DFT results

isolated neutral Sc–Os diatomic system, lowest of the calculated electronic states by scalar-relativistic r²SCAN => gap from the lowest to the next electron configuration found with the atoms 1.8 Å apart 0.28 eV
an isolated pair of neutral In atoms, lowest electronic state found by scalar-relativistic r²SCAN => gap from the lowest to the next electron configuration found with the atoms 2 Å apart 0.91 eV, gap from the lowest to the next electron configuration found with the atoms 2.2 Å apart 0.86 eV, gap from the lowest to the next electron configuration found with the atoms 2.4 Å apart 0.57 eV, gap from the lowest to the next electron configuration found with the atoms 2.6 Å apart 0.22 eV
neutral Ta atom interacting with a second neutral Ta atom in vacuum, lowest of the calculated electronic states by scalar-relativistic r²SCAN => gap from the lowest to the next electron configuration found with the atoms 0.4 Å apart 0.55 eV, gap from the lowest to the next electron configuration found with the atoms 0.45 Å apart 0.29 eV, gap from the lowest to the next electron configuration found with the atoms 0.5 Å apart 0.03 eV, gap from the lowest to the next electron configuration found with the atoms 1.5 Å apart 0.38 eV, gap from the lowest to the next electron configuration found with the atoms 1.6 Å apart 0.38 eV, gap from the lowest to the next electron configuration found with the atoms 1.8 Å apart 0.07 eV
isolated neutral Pd–Xe diatomic system, lowest of the calculated electronic states by scalar-relativistic r²SCAN => gap from the lowest to the next electron configuration found with the atoms 0.9 Å apart 0.41 eV
isolated neutral Ca–Sr diatomic system, lowest of the calculated electronic states by scalar-relativistic r²SCAN => gap from the lowest to the next electron configuration found with the atoms 4 Å apart 0.47 eV
an isolated pair of neutral Mn and Cs atoms, lowest electronic state found by scalar-relativistic r²SCAN => gap from the lowest to the next electron configuration found with the atoms 2 Å apart 0.35 eV, gap from the lowest to the next electron configuration found with the atoms 2.2 Å apart 0.54 eV, gap from the lowest to the next electron configuration found with the atoms 2.4 Å apart 0.43 eV, gap from the lowest to the next electron configuration found with the atoms 2.6 Å apart 0.35 eV, gap from the lowest to the next electron configuration found with the atoms 2.8 Å apart 0.31 eV, gap from the lowest to the next electron configuration found with the atoms 3 Å apart 0.24 eV
an isolated pair of neutral Sc and Zn atoms, lowest electronic state found by scalar-relativistic r²SCAN => gap from the lowest to the next electron configuration found with the atoms 0.7 Å apart 0.33 eV, gap from the lowest to the next electron configuration found with the atoms 0.9 Å apart 0.42 eV, gap from the lowest to the next electron configuration found with the atoms 1 Å apart 0.41 eV, gap from the lowest to the next electron configuration found with the atoms 1.1 Å apart 0.40 eV, gap from the lowest to the next electron configuration found with the atoms 1.2 Å apart 0.35 eV, gap from the lowest to the next electron configuration found with the atoms 1.3 Å apart 0.02 eV
isolated neutral Br–Y diatomic system, lowest of the calculated electronic states by scalar-relativistic r²SCAN => gap from the lowest to the next electron configuration found with the atoms 0.4 Å apart 0.89 eV, gap from the lowest to the next electron configuration found with the atoms 0.45 Å apart 0.85 eV, gap from the lowest to the next electron configuration found with the atoms 0.9 Å apart 0.80 eV, gap from the lowest to the next electron configuration found with the atoms 1 Å apart 0.17 eV, gap from the lowest to the next electron configuration found with the atoms 1.1 Å apart 0.44 eV, gap from the lowest to the next electron configuration found with the atoms 1.2 Å apart 0.16 eV
an isolated pair of neutral Sc and Cr atoms, lowest electronic state found by scalar-relativistic r²SCAN => gap from the lowest to the next electron configuration found with the atoms 1.3 Å apart 0.38 eV, gap from the lowest to the next electron configuration found with the atoms 1.4 Å apart 0.17 eV, gap from the lowest to the next electron configuration found with the atoms 1.5 Å apart 0.65 eV, gap from the lowest to the next electron configuration found with the atoms 1.8 Å apart 0.75 eV, gap from the lowest to the next electron configuration found with the atoms 2 Å apart 0.49 eV
an isolated pair of neutral Ru and Ag atoms, lowest electronic state found by scalar-relativistic r²SCAN => gap from the lowest to the next electron configuration found with the atoms 0.4 Å apart 0.47 eV, gap from the lowest to the next electron configuration found with the atoms 0.45 Å apart 0.52 eV, gap from the lowest to the next electron configuration found with the atoms 0.5 Å apart 0.31 eV, gap from the lowest to the next electron configuration found with the atoms 0.6 Å apart 0.43 eV, gap from the lowest to the next electron configuration found with the atoms 0.7 Å apart 0.17 eV, gap from the lowest to the next electron configuration found with the atoms 0.8 Å apart 0.53 eV
isolated neutral Ge–Hg diatomic system, lowest of the calculated electronic states by scalar-relativistic r²SCAN => gap from the lowest to the next electron configuration found with the atoms 0.35 Å apart 0.14 eV, gap from the lowest to the next electron configuration found with the atoms 0.4 Å apart 0.46 eV, gap from the lowest to the next electron configuration found with the atoms 1 Å apart 0.77 eV, gap from the lowest to the next electron configuration found with the atoms 1.1 Å apart 0.75 eV, gap from the lowest to the next electron configuration found with the atoms 1.6 Å apart 0.99 eV, gap from the lowest to the next electron configuration found with the atoms 2.4 Å apart 0.91 eV
isolated neutral Ti–Ta diatomic system, lowest of the calculated electronic states by scalar-relativistic r²SCAN => gap from the lowest to the next electron configuration found with the atoms 1.8 Å apart 0.39 eV, gap from the lowest to the next electron configuration found with the atoms 2 Å apart 0.07 eV
isolated neutral N–Sc diatomic system, lowest of the calculated electronic states by scalar-relativistic r²SCAN => gap from the lowest to the next electron configuration found with the atoms 0.6 Å apart 0.73 eV, gap from the lowest to the next electron configuration found with the atoms 0.7 Å apart 0.78 eV, gap from the lowest to the next electron configuration found with the atoms 0.9 Å apart 0.27 eV, gap from the lowest to the next electron configuration found with the atoms 1 Å apart 0.64 eV, gap from the lowest to the next electron configuration found with the atoms 1.1 Å apart 0.99 eV
isolated neutral Ca–In diatomic system, lowest of the calculated electronic states by scalar-relativistic r²SCAN => gap from the lowest to the next electron configuration found with the atoms 1 Å apart 0.53 eV, gap from the lowest to the next electron configuration found with the atoms 1.1 Å apart 0.35 eV, gap from the lowest to the next electron configuration found with the atoms 1.2 Å apart 0.11 eV, gap from the lowest to the next electron configuration found with the atoms 1.3 Å apart 0.04 eV, gap from the lowest to the next electron configuration found with the atoms 1.4 Å apart 0.06 eV, gap from the lowest to the next electron configuration found with the atoms 1.5 Å apart 0.04 eV
an isolated pair of neutral Fe and Ta atoms, lowest electronic state found by scalar-relativistic r²SCAN => gap from the lowest to the next electron configuration found with the atoms 1.5 Å apart 0.46 eV, gap from the lowest to the next electron configuration found with the atoms 1.6 Å apart 0.40 eV, gap from the lowest to the next electron configuration found with the atoms 1.8 Å apart 0.38 eV
isolated neutral Rb–Ba diatomic system, lowest of the calculated electronic states by scalar-relativistic r²SCAN => gap from the lowest to the next electron configuration found with the atoms 0.35 Å apart 0.58 eV, gap from the lowest to the next electron configuration found with the atoms 0.4 Å apart 0.67 eV, gap from the lowest to the next electron configuration found with the atoms 0.5 Å apart 0.09 eV, gap from the lowest to the next electron configuration found with the atoms 0.7 Å apart 0.28 eV, gap from the lowest to the next electron configuration found with the atoms 1 Å apart 0.78 eV, gap from the lowest to the next electron configuration found with the atoms 1.1 Å apart 0.49 eV